Simulation summary

LaZrAs (001) surface (space group P4/nmm), 8.2-Å-thick slab by mBEEF → N(E) within ~0.2 eV of E$_F$ 1.288 states/eV per atom
Sc2PBi (space group P63/mmc) by HSE06 (remark: doubtful: it includes the strain energy of another functional's geometry) → enthalpy of formation -1.26 eV atom⁻¹
ordered Hg$_{0.5}$Zn$_{0.5}$S (space group Pmc2$_1$) by HSE06 → electron band mass 0.14 m0
Rb$_2$KTlBr$_4$ (space group P2/m), neutral antisite Tl on the K sublattice, simulation box of 32 atoms by WC → calculated widest band gap in the vicinity of the Fermi level 3.602 eV, calculated E$_{LUMO}$ − E$_{HOMO}$ 3.602 eV
Hg4SSe3 (space group P3m1), As substituting for S, 1 in 4 by PBEsol → substitutional energy 1.07 eV
SrPbHf$_2$O$_6$ (space group Cm) by HSE06 → formation energy referenced to the Ima2 phases of PbHfO$_3$ and SrHfO$_3$ 6.903 meV/atom
MoIr$_2$Al (110) surface (space group P4/mmm), 6.0-Å-thick slab by r2SCAN → mean nearest-neighbor separation 2.564 Å, film thickness measured between the outermost atomic centers 4.531 Å, shortest interatomic contact 2.494 Å
NbMo$_7$ (space group R$\bar{3}$m), neutral Nb monovacancy, simulation box of 32 atoms by PBEsol → N(E) within ~0.4 eV of E$_F$ 0.614 states/eV per atom